DFT results

NiTi2O5 (Cmcm, No. 63), (001)-oriented surface, t_film = 9.8 Å / GGA-PBEsol / magnetization M: 0.2 μ_B/atom
ScHfP2 (R-3m) / PET-MAD-S 1.6 (machine-learned potential) / formation energy from the elements: -1.5 eV/atom
La4Bi2AsN2 (C2/m) / r²SCAN / a-axis lattice constant: 16.42 Å / b: 4.238 Å / c-axis lattice parameter: 9.262 Å
CaHfO3 (Imma, No. 74), neutral oxygen vacancy (V_O) (3-fold site), supercell of 30 atoms / HSE / calculated widest gap in the density of states around EF: 3.380 eV / calculated highest occupied to lowest unoccupied eigenvalue gap: 1.583 eV
GeSi4O10 (Cm, No. 8), nitrogen substitutional on oxygen (N_O) (site 3 of 7), on 1 of 20 sublattice sites / GGA-PBEsol / calculated highest occupied to lowest unoccupied eigenvalue gap: 0.829 eV
HgZnTe2 (I-42d, No. 122), (110)-oriented surface, t_film = 13.4 Å / r²SCAN / calculated E_gap: 1.2 eV
SrGaP (Pnma, No. 62), (110)-oriented surface, t_film = 7.7 Å / r²SCAN / surface energy σ: 0.8 J/m^2
Fe3CoPd2Ni6 (Pm, No. 6) / HSE (remark: doubtful: the cell isn't fully relaxed) / electronic DOS in a window of about ±0.4 eV centered on the Fermi energy: 0.235 states/eV per atom / spin polarization around the Fermi energy: -17.62 % / largest local spin magnetic moment μ_spin: 3.573 μB
Pt2CuAl (P4/mmm) / r²SCAN / electronic DOS in a window of about ±0.4 eV centered on the Fermi energy: 0.204 states/eV per atom
Ge3Sb2Se2Te4 (Cm, No. 8), neutral tellurium vacancy (V_Te) (site 2 of 4), supercell of 33 atoms / r²SCAN+rVV10 / average nearest-neighbor outward relaxation at the defect site: -0.121 Å / largest atomic shift in the host crystal: 0.350 Å
Ta4NbVN6 (P-6, No. 174), neutral tantalum vacancy (Vac_Ta) (site 1 of 3), supercell of 36 atoms / r²SCAN / electronic DOS in a window of about ±0.4 eV centered on the Fermi energy: 0.241 states/eV per atom
Al3BP2As2 (R3m, No. 160), neutral boron vacancy (V_B), supercell of 32 atoms / DD-r²SCANH / calculated widest gap in the density of states around EF: 0.217 eV / calculated highest occupied to lowest unoccupied eigenvalue gap: 0.000 eV
YCu4Al2 (I4/mmm, No. 139), (101)-oriented surface, t_film = 4.0 Å / r²SCAN / work function φ: 4.7 eV
Mg4IrCu3 (P4/mmm, No. 123), neutral copper vacancy (V_Cu) (site 3 of 3), pure-element reservoirs, 32-atom supercell / PET-OMat-S (machine-learned potential) / formation energy: 0.3 eV
Ga2Al3P5 (R3m), (11-20) surface, 3.9 Å film / HSE / mean nearest-neighbor separation: 2.281 Å / z_max − z_min of the slab's atomic positions: 2.291 Å / minimum interatomic distance: 2.280 Å
HfNb3O6 (R-3, No. 148), selenium substitutional on oxygen (Se_O) (3-fold site), on 1 of 24 sublattice sites / HSE (remark: doubtful: two programs disagree under PBEsol) / substitution energy: 4.6 eV
Ca4La2As3O2 (I4/mmm), (101) surface, 4.4 Å film / r²SCAN / work function φ: 2.4 eV
BaCu4P2 (C2/m, No. 12) / DFT-LDA / electronic DOS in a window of about ±0.2 eV centered on the Fermi energy: 0.366 states/eV per atom
AgCu2Cl4 (P-42m, No. 111), zinc substitutional on copper (Zn_Cu), on 1 of 8 sublattice sites / GGA-PBEsol / electronic DOS in a window of about ±0.4 eV centered on the Fermi energy: 0.830 states/eV per atom / spin polarization around the Fermi energy: -18.28 % / net spin magnetisation per cell: 1.938 μB / largest local spin magnetic moment μ_spin: 0.198 μB
In2PSb (C2, No. 5), (100)-oriented surface, t_film = 17.5 Å / PET-OMat-S+D3(BJ) (machine-learned potential) / surface energy σ: 0.6 J/m^2
Hf3TiTe8 (R-3m, No. 166), two-dimensional crystal, number of layers: 1 / MS-B86bl (remark: doubtful) / electronic DOS in a window of about ±0.2 eV centered on the Fermi energy: 0.230 states/eV per atom
Sr2PtI (P21/m, No. 11), neutral iodine vacancy (V_I), supercell of 32 atoms / DFT-LDA / electronic DOS in a window of about ±0.4 eV centered on the Fermi energy: 0.403 states/eV per atom
Y2H2BrI3 (P3m1, No. 156), neutral lithium at an interstitial site (Li_i), pure-element reservoirs, 32-atom supercell / HSE06+D3(BJ) (remark: doubtful: it includes the strain energy of another functional's geometry) / formation energy: 0.6 eV
ilmenite NiTiO3 (R-3), Al substituting for Ti, 1 in 8 / PBEsol+DMFT (remark: not the ground state) / largest long-lived d-shell local moment in the paramagnetic state: 1.821 μB / max. instantaneous d moment: 1.879 μB